Simulation summary

[r2SCAN] Cu2Se4W in I-42m: electronic permittivity by r2SCAN = 6.60